V2Te2O9 [Fdd2], (010) surface / r2SCAN+rVV10 / valence band maximum below the vacuum level 8.70 eV
zircon-type ScPO4, ion: O, by: vacancy, directions: 3 / r2SCAN (on a learned potential's structures, which DFT didn't relax again where its forces were small, with any size correction from that potential's own relaxations) / Em (O vacancy, 3D) 1.78 eV
ordered Hg0.5Cd0.5Te [I-42d, #122], neutral V_Hg / r2SCAN+rVV10 / total magnetic moment difference (cell with one vacancy minus perfect cell) 0.00 μ_B
double perovskite Sr2InReO6 / DFT-r2SCAN / maximum on-site magnetic moment 0.91 μ_B / μ0M 0.18 T / energy change from FM to the most stable non-FM ordering 8 meV per magnetic atom